Computed values

crystal, symmetry, system, theory, remark, computed energy gap [eV]
orthorhombic B4 V1 W1, Immm, -, DFT-r2SCAN, -, 0.00
tetragonal Al3 Fe1 Mn1 Zn1, I4/mmm, -, PBEsol+SOC, -, 0.00
trigonal N1 Ta1 V1, P-3m1, -, DFT-HSE06, -, 0.00
rhombohedral B4 Ni1, R-3m, "+2% biaxial strain in the (0001) plane, other dimensions held", DFT-r2SCAN, -, 0.00
triclinic Nb1 O10 V3, P1, -, HLE16, -, 1.37
tetragonal Pb3 Se1 Sn2 Te4, I4mm, at 3 GPa, DFT-HSE06, -, 0.23
PtPdGe4, P4/mmm, on the lattice of PtPdSn4, DFT-HSE06, -, 0.00
InGa4Al3As8, R3m, -, DFT-PBEsol, -, 0.32
orthorhombic Mg2 O1 Ra1 S2, Immm, -, HISS, -, 3.65
monoclinic O6 Sb1 Sc1 Sr2, C2/m, -, optB88-vdW, -, 2.97
monoclinic Pb6 S3 Sn1 Te4, Cm, -, r²SCAN0, -, 1.50
orthorhombic B2 N1 P1, Pmc2_1, -2.4% biaxial strain in the (100) plane, TASK, -, 1.04
CsYHgBr6, P312, -, r²SCAN+D3(BJ), -, 2.66
rhombohedral As1 Mg2 Pd3, R-3m, -, PBEsol+SOC, -, 0.00
AlB4N5, I-4m2, -1.5% biaxial strain in the (001) plane, M06-2X, -, 7.47
NbMoIr2Al4, P-4m2, -, DFT-r2SCAN, -, 0.00
KYO2, P63/mmc, -, HISS, -, 6.57
triclinic Ag4 O3 S3, P1, -2% biaxial strain in the (100) plane, GW (G0W0@HSE06), doubtful, 1.07
tetragonal Cu1 Rh2 Ru1 Ta8, I4/mmm, on the lattice of Zr8CuRuRh2, r²SCAN+SOC, -, 0.00
tetragonal B2 Co2 Tb1, I4/mmm, -, DFT-PBEsol, not the ground state, 0.00
monoclinic ordered Ti0.25Zr0.75Se0.25Te1.75, Pm, -, DFT (LDA), -, 0.00
monoclinic Cd1 Cu1 I3, C2/m, -, HSE06+D3(BJ), -, 2.51
tetragonal ordered Ge0.5Si2Sn0.5C2, I-4, -, DFT-HSE06, -, 1.73
trigonal As2 Ga1 In2 Sb1, P3m1, -0.8% uniaxial strain along [0001], HSE12, -, 0.00